Calculated properties

Formula & Symmetry & System & Theory & Remark & Surface energy σ [J/m2] & experimental value \\
\hline
anti-CdI2-type dititanium oxide & - & (11-20) surface, 7.4 Å film & LDA & doubtful: it includes the strain energy of another functional's geometry & 2.5 & - \\
ordered Na2S0.5Se0.5 & P4/mmm & (101) surface, 15.3 Å film & PBEsol & - & 0.3 & - \\
Au4N3F3 & C2 & (100) surface, 9.0 Å film & RPBE+D3 & doubtful: it includes the strain energy of another functional's geometry & 1.2 & - \\
CuAu-type NiPt & - & (101) surface, 8.7 Å film & MEAM (force field) & - & 1.7 & - \\
HfO2 & P42/nmc & (100) surface, 8.9 Å film & PBE & doubtful: it includes the strain energy of another functional's geometry & 1.4 & - \\
fcc nickel & - & (111) surface, 16.3 Å film & WC & doubtful: it includes the strain energy of another functional's geometry & 2.3 & Ni (Fm-3m): mean surface energy = 1.73 J/m² \\
Sn3CGe2 & P3m1 & (11-20) surface, 6.1 Å film & PBE & doubtful: it includes the strain energy of another functional's geometry & 0.3 & - \\
GaAl2As3 & I-4m2 & (100) surface, 6.0 Å film & PBE+D3(BJ) & doubtful: it includes the strain energy of another functional's geometry & 1.0 & - \\
PtSTe & P3m1 & (11-20) surface, 7.7 Å film & PBE+rVV10L & doubtful: it includes the strain energy of another functional's geometry & 1.1 & - \\
HfTa2C3 & I4/mmm & (110) surface, 4.5 Å film & PBEsol & - & 2.1 & - \\
ordered InTe0.5S0.5 & Pmn21 & (100) surface, 4.2 Å film & r²SCAN+rVV10 & doubtful: it includes the strain energy of another functional's geometry & 0.2 & - \\
MgAl & P2/m & (001) surface, 22.7 Å film & PBE & doubtful: it includes the strain energy of another functional's geometry & 0.6 & - \\